Simulation summary

NbS4Sn in P2/m was studied in optB88-vdW, where its lowest zone-center optical phonon frequency (negative if imaginary) equals -109.8 cm-1.